optB88-vdW//rev-vdW-DF2 run on AlCl4 adsorbed on Al/Cu-terminated θ-CuAl2(101) (remark: the same calculation in rev-vdW-DF2 missed its lab check; some starts fell apart, so it may be short-lived) finished: E_form (ref. Al(s), HCl(g), H₂(g)) = -6.01 eV
PBEsol on r2SCAN geometries run on TiN(001)/a-SiO₂/TiN(001) stack with 1.7 extra O atoms per nm², La on Si's site (2.9 Å into the amorphous SiO2 from the electrode's outer plane; nearest its centre are La at 0.0 Å, O at 2.2 Å and O at 2.3 Å) in a stack (remark: atoms' shifts narrowly missed their lab check; one small model of the interface; atoms move off their sites) finished: initial-state N 1s XPS shift produced by the defect at a single atomic site 3.7 Å from its center = -0.19 eV, initial-state Si 2p XPS shift produced by the defect at a single atomic site 3.7 Å from its center = -0.26 eV, initial-state O 1s XPS shift produced by the defect at a single atomic site 3.7 Å from its center = 0.35 eV, initial-state Ti 2p XPS shift produced by the defect at a single atomic site 3.8 Å from its center = -0.07 eV
r²SCAN run on Cu at the Σ3 (111)[11̄0] symmetric tilt grain boundary of bcc Ta, solute coverage of one atom per 0.76 nm² (remark: only its sign was checked against measurements; the host has moments that may be an artifact) finished: Rice-Wang strengthening energy per solute atom (positive = strengthening, negative = embrittling), solute left at its as-cleaved site = 0.33 eV, change in work of separation per unit area (solute left in its as-cleaved position) = 0.07 J/m^2
PBEsol on HSE06 geometries run on beta-Ga₂O₃, carbon substituting for oxygen (C_O), charge -1, spin 1/2, on the O site with 3 Ga at a mean 1.87 Å, about Cs symmetry, nucleus: O with 3 Ga at 1.84 to 1.95 Å, 2.77 Å from the atom with the most spin finished: isotropic part of the ¹⁷O hyperfine tensor = -32.3 MHz, A_dip(¹⁷O) (A∥ = A_iso + 2A_dip) = -7.88 MHz, CQ(¹⁷O) = 6.27 MHz, spin density integrated over the atom's Voronoi cell = 0.057 electrons